Simulation summary

orthorhombic KCu2AsO4 (I222, No. 23) / DFT-LDA / calculated band gap E_g: 0.2 eV
trigonal In2Zn2O5 (P-3m1, No. 164) / GW (G₀W₀@PBE) / calculated band gap E_g: 1.9 eV [measured: In2Zn2O5 (phase not stated): band gap 2.9 eV (3.6e+20 carriers per cm³)]
rhombohedral SrTl2Se2O8 (R-3m, No. 166) / SevenNet-0 (machine-learned potential) / formation energy per atom: -1.3 eV atom⁻¹
tetragonal Cr5B3 (I4/mcm, No. 140), pressure: 12 GPa / optB88-vdW / calculated band gap E_g: 0.0 eV [measured: Cr5B3 (I4/mcm) at ambient pressure: band gap 0 eV (metallic, no gap)]
tetragonal Cs2FeF5 (P4/mmm, No. 123) / DFT (PBEsol) / volume: 21 Å3/atom
hexagonal Fe3Ir (P6_3/mmc, No. 194), under biaxial strain of +3% in the (0001) plane / r2SCAN meta-GGA / cell length a: 5.217 Å / c lattice constant: 3.909 Å / mass per unit volume: 12.97 g/cm³ / average nearest-neighbor distance: 2.443 Å / shortest Ir–X distance (X in the first shell): 2.519 Å / longest Ir bond length in the first coordination shell: 2.610 Å
Sr2GeO2Te2 (C2/m), at 6 GPa / MGGAC / hole effective mass m_h* harmonically averaged over directions: 0.389 m₀
tetragonal Na2TiWN4 (I-4, No. 82) / r2SCAN+SOC / volume: 15 Å3/atom
trirutile Ta2VO6 / PET-OMat-S (machine-learned potential) (remark: not the ground state) / bulk modulus K: 171 GPa
rhombohedral SrSnHf2O6 (R3, No. 146) / DFT (PBEsol) / conduction-band effective mass: 1.33 m₀
In4AlN4As (R3m), +2.4% uniaxial strain along [0001], other dimensions held / DFT (PBEsol) / uniaxial tensile stress (negative in compression): 3.436 GPa
In4Ga2Se5S (P3m1), at 4 GPa / PET-OMat-S+D3(BJ) (machine-learned potential) / volume: 25 Å3/atom
tetragonal Ba2Zn7Cd (P-4m2, No. 115) / DFT (PBEsol) / formation energy per atom: -0.2 eV atom⁻¹
rhombohedral CdSnBr6 (R-3, No. 148), using the CdOsBr6 cell parameters / r2SCAN meta-GGA / energy at which optical absorption first reaches 10 per micrometre: 2.383 eV / R(589 nm): 20.31 % / index of refraction at 589 nm: 2.619 / k (589 nm): 0.220 / index of refraction at 193 nm: 2.369 / k (193 nm): 1.118
hexagonal SrAg2Sn3 (P6/mmm, No. 191) / PET-OMat-S (machine-learned potential) / formation energy per atom: -0.2 eV atom⁻¹
Mg2ZnSb2 (P3m1) / SCAN+rVV10 / electronic density of states near the Fermi level (within about 0.2 eV): 0.076 states/eV per atom